Calculated properties

With MS1, we obtain for Mg3Hg2Se5 (space group I-4m2) (remark: doubtful: it includes the strain energy of another functional's geometry) a formation energy from the elements of -0.90 eV per atom. With PBEsol, we obtain for Ni2PdSi2 (space group #139) (at a pressure of 2 GPa) an atomic volume of 12.6 Å³ per atom. Calculations on Co4MoTi5 (space group #123) with SevenNet-0 (machine-learned potential) yield a minimum optical phonon frequency ω_min at the Γ point (imaginary modes negative) of 42.79 cm⁻¹. With r2SCAN-L, we obtain for NiTi4 (space group #87) (remark: doubtful: it includes the strain energy of another functional's geometry) a formation energy from the elements of -0.13 eV per atom. With r2SCAN, we obtain for AlCo2Ni (space group #123) an electronic DOS in a window of about ±0.2 eV centered on the Fermi energy of 0.659 states/eV per atom, a ⟨vF⟩ of 2.543 10⁵ m/s, a spin polarization near the Fermi level of -62.61 % and a highest spin moment of any atom of 1.683 μ_B. With PBEsol, we obtain for CsF6Ir (space group #166) (+1.5% strain along [0001], no Poisson relaxation) a magnetic moment per atom of 0.25 μ_B/atom. Calculations on C6H4S4 (space group #14) (at a pressure of 6 GPa) with r2SCAN+D3(BJ) yield a unit-cell edge length a of 12.80 Å, a unit-cell edge length b of 3.521 Å, a lattice constant c of 16.94 Å, a crystal density of 2.223 g/cm^3, an average distance from each atom to its closest neighbor of 1.301 Å and a shortest S–X distance (X in the first shell) of 1.726 Å. Calculations on Ag3Sr (space group #62) with r2SCAN+SOC yield a formation energy from the elements of -0.21 eV per atom.